First-principles data

PET-OMAD-S+D3(BJ) (machine-learned potential) predicts that CuAlTe2 [Pm] (remark: doubtful) has an isotropic shear modulus μ (Hill approximation) of 22.12 GPa, a Young's modulus E in the Hill approximation of 56.16 GPa and a VRH Poisson's ratio of 0.269.
PET-MAD-S 1.6 (machine-learned potential) gives Mg2Ti2Au2AgZn [#115] an isotropic shear modulus μ (Hill approximation) of 32.14 GPa, a Young's modulus E in the Hill approximation of 87.05 GPa, an elastic modulus C11 of 164.5 GPa, an elastic modulus C12 of 42.47 GPa, an elastic modulus C13 of 91.25 GPa and an elastic modulus C33 of 117.0 GPa.
SevenNet-0 (machine-learned potential) gives Ir2PdMg3 [#65] an isotropic shear modulus μ (Hill approximation) of 24.99 GPa, a Young's modulus E in the Hill approximation of 70.35 GPa, a VRH Poisson's ratio of 0.407, a polycrystalline longitudinal sound velocity of 3.982 km/s, a transverse elastic wave velocity in the polycrystal of 1.573 km/s and an elastic Debye temperature θD of 213.1 K.
PET-OMat-S (machine-learned potential) gives Cs2MoF5 [#123] (remark: not the ground state) an isotropic shear modulus μ (Hill approximation) of 9.90 GPa, a Young's modulus E in the Hill approximation of 25.39 GPa, an elastic modulus C11 of 28.55 GPa, an elastic modulus C12 of 5.91 GPa, an elastic modulus C13 of 8.67 GPa and an elastic modulus C33 of 98.32 GPa.
PET-OMAD-S (machine-learned potential) gives Ag3Cu [#123] an isotropic shear modulus μ (Hill approximation) of 38.02 GPa, a Young's modulus E in the Hill approximation of 103.1 GPa, an elastic modulus C11 of 178.8 GPa, an elastic modulus C12 of 75.05 GPa, an elastic modulus C13 of 106.6 GPa and an elastic modulus C33 of 143.7 GPa.
PET-OMat-S (machine-learned potential) predicts that W2CoIrNi2Si6 [Fmm2] has an isotropic shear modulus μ (Hill approximation) of 62.17 GPa, a Young's modulus E in the Hill approximation of 166.4 GPa, a highest Γ-point phonon frequency of the simulation cell of 393.7 1/cm, an enthalpy of mixing ΔH_mix from the Pmm2 end members WCoNiSi3 and WIrNiSi3 of 3.696 meV atom⁻¹, a VRH Poisson's ratio of 0.338 and a polycrystalline longitudinal sound velocity of 5.445 km/s.
LDA gives ordered Hf0.75Ti0.25S2 [#166] an isotropic shear modulus μ (Hill approximation) of 32.42 GPa, a Young's modulus E in the Hill approximation of 80.22 GPa, a VRH Poisson's ratio of 0.237, a polycrystalline longitudinal sound velocity of 4.074 km/s, a transverse elastic wave velocity in the polycrystal of 2.392 km/s and an elastic Debye temperature θD of 288.4 K.
PET-MAD-S 1.6 (machine-learned potential) predicts that SrSF [#12] has an isotropic shear modulus μ (Hill approximation) of 23.88 GPa, a Young's modulus E in the Hill approximation of 60.41 GPa, a VRH Poisson's ratio of 0.265, a polycrystalline longitudinal sound velocity of 4.385 km/s, a transverse elastic wave velocity in the polycrystal of 2.479 km/s and an elastic Debye temperature θD of 303.6 K.
SevenNet-0 (machine-learned potential) predicts that Zn4OTeS2 [#111] has an isotropic shear modulus μ (Hill approximation) of 20.36 GPa, a Young's modulus E in the Hill approximation of 55.20 GPa, a highest Γ-point phonon frequency of the simulation cell of 274.0 1/cm, an enthalpy of mixing ΔH_mix from the P-43m end members Zn4OS3 and Zn4OTe3 of 50.02 meV atom⁻¹, a VRH Poisson's ratio of 0.356 and a polycrystalline longitudinal sound velocity of 4.339 km/s.
MACE-MPA-0 (machine-learned potential) gives ordered NiSn0.5Ge1.5 [#224] an isotropic shear modulus μ (Hill approximation) of 30.01 GPa, a Young's modulus E in the Hill approximation of 81.97 GPa, a highest Γ-point phonon frequency of the simulation cell of 227.7 1/cm, an enthalpy of mixing ΔH_mix from the Fm-3m end members NiSn2 and NiGe2 of 31.27 meV atom⁻¹, a VRH Poisson's ratio of 0.366 and a polycrystalline longitudinal sound velocity of 4.417 km/s.
PET-OMAD-S+D3(BJ) (machine-learned potential) gives ordered Sn0.25Si0.75STe [#1] an isotropic shear modulus μ (Hill approximation) of 12.41 GPa, a Young's modulus E in the Hill approximation of 30.97 GPa, a highest Γ-point phonon frequency of the simulation cell of 542.7 1/cm and a VRH Poisson's ratio of 0.248.
PET-MAD-S 1.6 (machine-learned potential) predicts that ordered MgSe0.4S0.2Te0.4 [#8] has an isotropic shear modulus μ (Hill approximation) of 16.44 GPa, a Young's modulus E in the Hill approximation of 43.82 GPa, a highest Γ-point phonon frequency of the simulation cell of 346.5 1/cm, an enthalpy of mixing ΔH_mix from the Imm2 end members Mg5Se3Te2 and Mg5S3Te2 of 1.526 meV atom⁻¹, a VRH Poisson's ratio of 0.333 and a polycrystalline longitudinal sound velocity of 4.435 km/s.
PET-OMat-S (machine-learned potential) gives ScCuOSe [#129] an isotropic shear modulus μ (Hill approximation) of 30.39 GPa, a Young's modulus E in the Hill approximation of 81.64 GPa, an elastic modulus C11 of 176.2 GPa, an elastic modulus C12 of 57.36 GPa, an elastic modulus C13 of 52.26 GPa and an elastic modulus C33 of 118.9 GPa.
PET-OMAD-S (machine-learned potential) gives ScAlB4 [#47] an isotropic shear modulus μ (Hill approximation) of 144.3 GPa, a Young's modulus E in the Hill approximation of 346.1 GPa, a highest Γ-point phonon frequency of the simulation cell of 932.9 1/cm, an enthalpy of mixing ΔH_mix from the P6/mmm end members ScB2 and AlB2 of -35.15 meV atom⁻¹, a VRH Poisson's ratio of 0.199 and a polycrystalline longitudinal sound velocity of 10.45 km/s.
PET-OMAD-S (machine-learned potential) predicts that SnV2O6 [#15] has an isotropic shear modulus μ (Hill approximation) of 42.70 GPa, a Young's modulus E in the Hill approximation of 112.6 GPa, a VRH Poisson's ratio of 0.319, a polycrystalline longitudinal sound velocity of 5.536 km/s, a transverse elastic wave velocity in the polycrystal of 2.856 km/s and an elastic Debye temperature θD of 426.0 K.
SevenNet-l3i5 (machine-learned potential) predicts that RuNi2Al3 [#164] has an isotropic shear modulus μ (Hill approximation) of 48.91 GPa, a Young's modulus E in the Hill approximation of 134.5 GPa, an elastic modulus C11 of 255.6 GPa, an elastic modulus C12 of 147.0 GPa, an elastic modulus C13 of 136.3 GPa and an elastic modulus C33 of 267.1 GPa.